According to HSE06, a neutral F vacancy (site 3 of 5) in BaAgF5 in P-1 (28-atom cell, from the pure elements) (remark: doubtful: it includes the strain energy of another functional's geometry) has a defect formation energy of 1.31 eV.
According to revTPSS, the (010) surface of ZrSSe in Pnma (7.7 Å film) has a calculated Eg of 1.01 eV. Experiment gives ZrSSe (P-3m1) a band gap of 1.46 eV (single crystal, n-type, approximate).
According to r2SCAN, a neutral Pb vacancy (site 1 of 2) in Pb2TiSnO6 in R3 (30-atom supercell, referenced to the pure elements) has a defect formation energy of 4.72 eV.
At the PBEsol level, a (11-20)-oriented film of Rh2CoAl (≈8 Å thick, Al → Pt substitution at the outermost Al sites) shows a N(E) within ~0.2 eV of EF of 1.329 states/eV per atom, a spin polarization P close to the Fermi level of -17.74 % and a maximum atom-resolved spin moment of 1.733 Bohr magnetons.
According to MEAM (force field), TiNi3Al6 in Amm2 has a bulk modulus B of 126 GPa.
According to CAM-B3LYP, Y2NbVSe8 in I-4 has a calculated Eg of 3.62 eV.
At the HSE06 level, Br at the Te position in Pd2Te3 in R-3c (1 out of 18) shows an energy of substitution of 0.11 eV.
At the LDA level, Sb at the Bi position in orthorhombic bismuth chromite (1 out of 8) (remark: not the ground state) shows a total magnetization of the cell of 24 Bohr magnetons and a maximum atom-resolved spin moment of 2.959 Bohr magnetons.
According to HSE06, a neutral P vacancy (next to 4 In) in In7AlP4As4 in Cmm2 (32-atom cell) (remark: doubtful: a missing or small moment may come from starting with too little spin, or none) has a calculated maximum gap around the Fermi energy of 0.514 eV, a calculated HOMO-LUMO gap of 0.000 eV, a total magnetization of the cell of 0.000 Bohr magnetons and a maximum atom-resolved spin moment of 0.000 Bohr magnetons.
At the HSEsol level, the (110) surface of Tl2HgBr4 in C2/m (8.4 Å film) shows an ionization energy of 6.93 eV.
At the PBEsol level, Sb substituting for Ge in LaYGeSe in R3m (1 in 7) shows an energy of substitution of -0.78 eV.
At the PBEsol level, a (110) slab of MoIr in P4/mmm (7.7 Å thick layer) shows a N(E) within ~0.2 eV of EF of 1.021 states/eV per atom.